We ran r2SCAN meta-GGA on an H atom (of a hydroxyl; nearest O at 0.969 and 2.32 Å; its O has Ga at 2.04 Å (which has 5 O), Zn at 2.12 Å (4 O), Zn at 2.16 Å (4 O)) at interstitial H (charge -1; as a hydroxyl; nearest metals Ga at 2.3 Å, Zn at 2.4 Å, Zn at 2.5 Å, Zn at 2.5 Å and In at 3.1 Å) in amorphous oxide with a metal composition of In:Ga:Zn = 1:1:2 (remark: such values missed their lab check, which had only other elements; a learned potential made the glass; it may ionize in a larger cell; metals trap two of the electrons, and in HSE06 such forms are almost never as stable as charge +1) and found that its quadrupole coupling C_Q of ²H is 0.295 MHz and its field-gradient asymmetry η is 0.02. We ran HSE06+rVV10 on r²SCAN+rVV10 geometries on single Sc atom on a freestanding h-BN monolayer with a tetravacancy made by removing one boron atom and its three nearest neighbours (relaxed adsorbed position, 68 atoms per periodic cell of the sheet) and found that its highest filled level relative to the vacuum (on the atom's side) is -3.72 eV and its lowest empty level relative to the vacuum (on the atom's side) is -2.52 eV. When H trapped at a vacancy of Ta in Ta2C (space group P-3m1) (H next to 3 Ta) is calculated with r2SCAN meta-GGA, the Bader charge of H is -0.58 e and the Bader volume of H is 6.8 Å³. When a Si atom (in C3H9Si; bonded to 3 C, and to O of the surface) of reacted SiMe3Cl (split into C3H9Si (on O) and Cl (on In)) on uncovered (111) face of In$_{2}$O$_{3}$ in its bixbyite form (surface coverage 0.56 nm⁻²) is calculated with PBEsol ΔSCF on r²SCAN+rVV10 geometries (remark: not checked against measurements; other products may be lower), the core-level Si 2p3/2 binding-energy shift (relative to Si bonded to 3 C and Cl in gaseous SiMe3Cl) is -1.42 eV. When an O atom (bonded to 2 Ti at 1.73 to 2.19 Å and 1 Hf at 2.10 Å; 3.0 Å from the defect's centre; 2.1 Å into the monoclinic HfO2(010) from the electrode's outer plane) at Al on Hf's site (3.4 Å into the monoclinic HfO2(010) from the electrode's outer plane) in a stack of monoclinic HfO2(010) between TiN(001) electrodes with 7.5 more O per nm² is calculated with LAK ΔSCF on r²SCAN geometries (remark: atoms' shifts narrowly missed their lab check; one small model of the interface), the core-level O 1s binding-energy shift (relative to the same atom without the defect) is 0.03 eV. We ran r2SCAN meta-GGA on h-BN-like Al$_{0.75}$Sc$_{0.25}$N with 12.5% Zr and 4.17% compensating vacancies on the cation sublattice, constrained to be planar (σ = 0, single SQS configuration, Al$_{28}$Sc$_{12}$Zr$_{6}$N$_{48}$) (remark: not checked against measurements) and found that its lattice constant a is 3.462 Å and its lattice constant c is 4.369 Å. We ran r2SCAN meta-GGA on Cu solute at the hcp Ru Σ7 (0001) twist grain boundary (substitutional at a Ru site 3.2 Å from the GB plane, one solute per 1.33 nm²) (remark: this method missed its lab check) and found that its segregation energy from a substitutional site in bulk Ru (negative if bound) is 0.05 eV. When the etch step (*Ge)(*GeH)2GeH + HF(g) + HF(g) → (*Ge)(*GeH)2GeF + HF(g) + H2(g) (HF replacing H, with a second HF as the proton's relay) on hydrogen-terminated germanium (110) with one Ge-H bond per top-layer atom (lateral cell size: 1.36 nm²) is calculated with r²SCAN+rVV10, the lower bound on the transition state's imaginary frequency is 746 cm-1. When the reaction Al(CH3)2Cl* + RuCl4* → Al(CH3)2Cl2* + RuCl3* on Al-terminated RuAl(100) is calculated with harmonic transition-state theory on r²SCAN+rVV10//rev-vdW-DF2 (remark: the same calculation in rev-vdW-DF2 missed its lab check on barriers; close to its periodic image, so may depend on the cell's size; further bonds break past the saddle), the log10 of the forward rate constant in s⁻¹ (200 °C, per site at unit coverages) is 4.8, the log10 of the forward rate constant in s⁻¹ (300 °C, per site at unit coverages) is 6.0 and the log10 of the forward rate constant in s⁻¹ (400 °C, per site at unit coverages) is 6.9. When the gas-phase dissociative electron attachment e⁻ + BuPO3H2 → CH3CH2CH2CH2P(O)OH⁻ + OH (parent molecule: butylphosphonic acid) is calculated with r²SCAN-D4//ωB97X-D3(BJ) (remark: not checked against measurements), the thermochemical threshold energy at 0 K is 3.22 eV. We ran r2SCAN meta-GGA on an O atom (bonded to 3 In; 3.85 Å from the defect) at interstitial H (charge -1; as H on metal; nearest metals Zn at 1.6 Å, In at 2.0 Å, In at 3.3 Å, Ga at 3.4 Å and In at 3.6 Å) in amorphous oxide with a metal composition of In:Ga:Zn = 2:2:1 (remark: not checked against measurements; a learned potential made the glass; usually not the lowest form at this charge; includes a lasting rearrangement of the glass; without the cell's charged background, about 0.2 eV higher per unit of positive charge; with the core hole its sign may differ) and found that its initial-state O 1s binding-energy shift (relative to its element's mean in the defect-free film) is -0.42 eV and its initial-state O 1s binding-energy shift (relative to the same atom without the defect) is -0.31 eV. When the reaction SiCl* → Cl* + Si* on Si-terminated C49-TiSi2(021) (axes a < c < b) is calculated with optB88-vdW//rev-vdW-DF2 (remark: the same calculation in rev-vdW-DF2 missed its lab check), the activation barrier from the adsorbed reactant is 0.74 eV. We ran transition-state theory on r²SCAN+rVV10 on the ligand transfer F* + Al(CH3)3 → CH3* + AlF(CH3)2, which hands CH3 to a top Si atom (originally bonded to 3 O and 1 F) on F-covered α-cristobalite SiO$_{2}$(101), 4.9 F per nm² (in-plane supercell area: 1.63 nm2) (remark: this method missed its lab check on barriers; a higher saddle may lie on the way) and found that its log10 of the rate of crossing the barrier in s⁻¹ (from the gas at 1 Torr, per free site, 150 °C) is -2.7, its log10 of the rate of crossing the barrier in s⁻¹ (from the gas at 1 Torr, per free site, 250 °C) is -2.2, its log10 of the rate of crossing the barrier in s⁻¹ (from the gas at 1 Torr, per free site, 350 °C) is -1.9, its log10 of the rate constant of crossing the barrier in s⁻¹ (from the adsorbed state, 150 °C) is 4.0, its log10 of the rate constant of crossing the barrier in s⁻¹ (from the adsorbed state, 250 °C) is 5.4 and its log10 of the rate constant of crossing the barrier in s⁻¹ (from the adsorbed state, 350 °C) is 6.3. We ran RPBE//PBE0-D3(BJ) on the gas-phase reaction HCOOH → CO2 + H2 (remark: the same calculation in ωB97M-V missed its lab check on main-group barriers) and found that its activation enthalpy at 298 K (one step) is 245.1 kJ/mol. We ran ωB97M-V/SMD//B3LYP-D4 with 12 explicit outer waters on aqueous [BF(OH)2(H2O)] (tetrahedral, singlet) and found that its total intrinsic atomic orbital charge on the outer waters is 0.20 e. We ran rev-vdW-DF2//r²SCAN+rVV10 on the reaction MoF6 → MoF5* + F* (opening one of the surface's Si-N bonds) on amorphous Si3N4 with 4.3 NH2 and 4.3 NH per nm² (1.16 nm² cell) (remark: not checked against measurements; its edge-sharing tetrahedra may be unusually reactive; one patch of a glass that a learned potential made; the slab has a lower form) and found that its reaction energy (from the separated reactants to the adsorbed products) is -1.65 eV.